Computed values

Compound  Space group  Case  Functional  Result
Ag5Pt4Ni  Pmmm  -  LDA  net magnetization 0.00 μ_B/atom
UAgSb2  P4/nmm  -  HSE06  ΔH_f -0.66 eV/atom
Ti2Rh  I4/mmm  -  r2SCAN  volume per atom 15.2 Å³ per atom
TiNb2Cu  P4mm  -  PBEsol  DOS near E_F (about ±0.2 eV) 0.934 states/eV per atom; Fermi-surface average of v_F 3.397 10⁵ m/s
CH5NS2  Pc  at 4 GPa  r2SCAN  theoretical E_g (direct) 1.456 eV
ordered Mg0.5Zn0.5S  P-4m2  (001)-plane biaxial strain: -0.75%  LDA  strain energy E_s 0.580 meV atom⁻¹; ⟨σ_∥⟩ (tension positive) -0.582 GPa
WZrSiGe3  C2  -  r2SCAN  ΔH_f -0.17 eV/atom
ScAlBr6  Fm-3m  -  PBEsol  volume per atom 33.2 Å³ per atom